Calculated properties

When a neutral vacant carbon site (Va_{C}) (next to 6 Ti) in ordered Hf0.5Ti1.5C (space group P-3m1) (36-site supercell, all Δμ = 0 relative to the elemental phases) is calculated with r²SCAN+SOC (remark: doubtful: it includes the strain energy of another functional's geometry), the energy of formation is 2.98 eV.
When a neutral vacant molybdenum site (Va_{Mo}) in ordered W0.75Mo0.25 (space group C2/m) (in the molybdenum-rich limit, using a cell of 32 atoms) is calculated with MACE-MPA-0 (machine-learned potential), the energy of formation is 3.25 eV.
When a neutral vacant selenium site (Va_{Se}) in Pb5SSe2Te2 (space group Immm) (30-site supercell, all Δμ = 0 relative to the elemental phases) is calculated with r2SCAN (remark: doubtful: a reported test of magnetic order or of stability may not show what is said of it), the energy of formation is 2.56 eV.
When a neutral vacant rhodium site (Va_{Rh}) in AgRhSnS4 (space group Imma) (28-site supercell, all Δμ = 0 relative to the elemental phases) is calculated with PBEsol, the energy of formation is 4.24 eV.
We ran PET-OMat-S (machine-learned potential) on a neutral vacant antimony site (Va_{Sb}) (5-fold site) in LaIrRhSb2 (space group P4/nmm) (30-site supercell, all Δμ = 0 relative to the elemental phases) and found that its energy of formation is 3.63 eV.
We ran PET-OMat-S (machine-learned potential) on a neutral vacant palladium site (Va_{Pd}) in BaSrPd2Zn2 (space group P-3m1) (24-site supercell, all Δμ = 0 relative to the elemental phases) and found that its energy of formation is 1.30 eV.
We ran HSE06 on a neutral vacant lanthanum site (Va_{La}) (next to 2 Bi, 1 Co, 4 La and 3 Sn) in La4CoSnBi (space group P21/m) (28-site supercell, all Δμ = 0 relative to the elemental phases) (remark: doubtful: it includes the strain energy of another functional's geometry) and found that its energy of formation is 3.27 eV.
We ran PBEsol on a neutral vacant silicon site (Va_{Si}) (site 9 of 14) in ordered Sn0.0625Ge0.0625Si0.875 (space group R3m) (48-site supercell, all Δμ = 0 relative to the elemental phases) (remark: doubtful: it relaxed to a cell whose proportions differ from the given one's by over 8%) and found that its energy of formation is 3.22 eV.
We ran HSE06 on a neutral carbon interstitial (C_{i}) in HfAs (space group R3m) (in the hafnium-rich limit, using a cell of 28 atoms) (remark: doubtful: it includes the strain energy of another functional's geometry) and found that its energy of formation is 3.03 eV.
When a neutral vacant selenium site (Va_{Se}) (site 1 of 5) in HfTi4Se5Te5 (space group P3m1) (45-site supercell, all Δμ = 0 relative to the elemental phases) is calculated with PET-OMat-S (machine-learned potential) (remark: doubtful: it includes the strain energy of another functional's geometry), the energy of formation is 2.26 eV.
We ran r2SCAN on a neutral Ga-on-S antisite in BaCu2GaS4 (space group I-42m) (32-atom cell, from the pure elements) and found that its energy of formation is 1.88 eV.
We ran TM on a neutral lithium interstitial (Li_{i}) in Ba2SrB2O6 (space group C2/m) (33-site supercell, all Δμ = 0 relative to the elemental phases) (remark: doubtful: it includes the strain energy of another functional's geometry) and found that its energy of formation is 1.31 eV.
We ran r²SCAN+D3(BJ)-ATM on a neutral vacant phosphorus site (Va_{P}) in Ba2AuP (space group R-3m) (28-site supercell, all Δμ = 0 relative to the elemental phases) (remark: doubtful) and found that its energy of formation is 2.43 eV.
We ran HSE06 on neutral tin on the arsenic site (Sn_{As}) in LiSnAs (space group R-3m) (24-site supercell, all Δμ = 0 relative to the elemental phases) (remark: doubtful: it includes the strain energy of another functional's geometry) and found that its energy of formation is 1.06 eV.
We ran HSE06 on a neutral vacant zirconium site (Va_{Zr}) in Sc3Zr (space group C2/m) (in the scandium-rich limit, using a cell of 32 atoms) (remark: doubtful: it includes the strain energy of another functional's geometry) and found that its energy of formation is 1.66 eV.
We ran r2SCAN on neutral tellurium on the cadmium site (Te_{Cd}) (site 2 of 4) in Cd4Hg2S3Te3 (space group P1) (24-site supercell, all Δμ = 0 relative to the elemental phases) and found that its energy of formation is 2.77 eV.
When neutral germanium on the carbon site (Ge_{C}) in ordered Sn0.5Ge3.5C (space group I-4m2) (50-site supercell, all Δμ = 0 relative to the elemental phases) is calculated with HSE06 (remark: doubtful: it includes the strain energy of another functional's geometry), the energy of formation is -3.09 eV.
We ran rVV10 on a neutral vacant selenium site (Va_{Se}) (site 3 of 3) in Nb2W2S5Se3 (space group Cm) (24-site supercell, all Δμ = 0 relative to the elemental phases) and found that its energy of formation is 3.04 eV.
When a neutral vacant zinc site (Va_{Zn}) (site 3 of 3) in Sr2Zn4GaSn3 (space group P-4m2) (30-site supercell, all Δμ = 0 relative to the elemental phases) is calculated with HSE06 (remark: doubtful: it includes the strain energy of another functional's geometry), the energy of formation is 0.58 eV.
When a neutral vacant indium site (Va_{In}) (site 6 of 6) in In3N2P (space group P3m1) (36-site supercell, all Δμ = 0 relative to the elemental phases) is calculated with LDA (remark: doubtful: it includes the strain energy of another functional's geometry), the energy of formation is 4.91 eV.
When a neutral Cu-on-Al antisite (next to 2 Al, 4 Cu, 3 Nb and 3 Ta) in TaNbCu2Al2 (space group Amm2) (36-atom cell, from the pure elements) is calculated with PBEsol, the energy of formation is 1.13 eV.
When a neutral In vacancy (site 5 of 5) in In5GaP3As3 (space group Cm) (36-atom cell, from the pure elements) is calculated with r2SCAN (remark: doubtful), the energy of formation is 4.14 eV.
When a neutral hydrogen interstitial (H_{i}) in ScBiSe (space group P4/nmm) (24-site supercell, all Δμ = 0 relative to the elemental phases) is calculated with HSE06 (remark: doubtful: it includes the strain energy of another functional's geometry), the energy of formation is 0.31 eV.
When a neutral vacant scandium site (Va_{Sc}) in Sc2RhGa8 (space group P4/mmm) (33-site supercell, all Δμ = 0 relative to the elemental phases) is calculated with PBEsol (remark: doubtful: it relaxed to a cell whose proportions differ from the given one's by over 8%), the energy of formation is 2.54 eV.